Calculated properties

pristine Ir(111), ordered monolayer of the phosphonic acid C6H7O3P (R-PO(OH)2 → RPO3* + H2, R = phenyl), 5.24 molecules per square nanometre, with 2 in the computational cell | r²SCAN+rVV10 on rev-vdW-DF2 geometries (remark: not checked against measurements) | φ (uncoated substrate) 5.64 eV
pristine Al(111), ordered monolayer of the phosphonic acid C12H27O3P (R-PO(OH)2 → RPO3* + H2, R = dodecyl), 3.63 molecules per square nanometre, with 1 in the computational cell | BEEF-vdW on rev-vdW-DF2 geometries (remark: not checked against measurements) | φ (uncoated substrate) 4.28 eV